Calculated properties

PBEsol ΔSCF on r2SCAN+rVV10 geometries run on Si(100)-(2×1), with one H on each dimer atom, B atom (in B2H5; bonded to 4 H and B) of the adsorbed product of the step Si-H* + B2H6 → Si-B2H5* + H2, coverage 0.85 per nm² (remark: not checked against measurements; the product may have lower forms; less sure, as electrons probably drifted into a level that the hole pulls down) finished: core-level B 1s binding-energy shift (relative to B bonded to 4 H and B in gaseous B2H6) = -2.20 eV
r2SCAN ΔSCF on r2SCAN+rVV10 geometries run on AlN(0001) with 0.75 ML NH2 and 0.25 ML NH3 together capping every top Al atom, B atom (bonded to 3 F, and to N of the surface) of intact adsorbed BF3, 1.00 nm⁻² coverage (remark: not checked against measurements; the slab has an unscreened polarization field) finished: core-level B 1s binding-energy shift (relative to B bonded to 3 F in gaseous BF3) = -5.30 eV, initial-state part of the B 1s shift (relative to B bonded to 3 F in gaseous BF3) = -2.71 eV, final-state (screening) part of the B 1s shift (relative to B bonded to 3 F in gaseous BF3) = -2.59 eV
r2SCAN ΔSCF run on c-boron nitride, substitutional O impurity at the N site, charge -1, atom: B with 3 N at 1.53 Å and 1 B at 1.64 Å, 2.3 Å from the defect (remark: such values missed their lab check, which had only other elements) finished: core-level B 1s binding-energy shift (relative to the perfect crystal) = -2.97 eV, initial-state part of the B 1s shift (relative to the perfect crystal) = -2.36 eV, final-state (screening) part of the B 1s shift (relative to the perfect crystal) = -0.61 eV
HSE06 ΔSCF on r2SCAN geometries run on beta-Si3N4 in P63/m, B on Si's site next to a vacancy of N, charge +2, on the N site with 3 Si at 1.73 Å, atom: B with 3 N at 1.47 to 1.50 Å, part of the defect (remark: such values missed their lab check, which had only other elements) finished: core-level B 1s binding-energy shift (relative to B on Si's site at charge -1) = 1.38 eV
r2SCAN ΔSCF run on α-quartz silica, As-B pair (As_{Si}–B_{Si}), charge 0, atom: B with 4 O at 1.42 to 1.71 Å, part of the defect (remark: such values missed their lab check, which had only other elements) finished: core-level B 1s binding-energy shift (relative to B on Si's site at charge -1) = 1.33 eV, initial-state part of the B 1s shift (relative to B on Si's site at charge -1) = 1.43 eV, final-state (screening) part of the B 1s shift (relative to B on Si's site at charge -1) = -0.10 eV
PBEsol ΔSCF on r2SCAN+rVV10 geometries run on half-monolayer (2×1) phase of O in triply coordinated sites on Mo(110), B atom (in BH3; bonded to 3 H, and to O and Mo of the surface) of reacted B2H6 (split into B2H5 (on Mo and O) and H (on Mo)), 0.89 nm⁻² coverage (remark: not checked against measurements; other products may be lower) finished: core-level B 1s binding-energy shift (relative to B bonded to 4 H and B in gaseous B2H6, after adding the adsorbate-free surface's work function) = -1.80 eV
HSE06 ΔSCF on r2SCAN geometries run on 4H-SiC in P63mc, B on Si's site next to N on C's site, 4H polytype, charge 0, on the Si site with 4 C at 1.89 to 1.90 Å and the C site with 4 Si at 1.88 to 1.90 Å, atom: B with 3 C at 1.66 Å, part of the defect (remark: such values missed their lab check, which had only other elements) finished: core-level B 1s binding-energy shift (relative to B on Si's site at charge -1) = 1.23 eV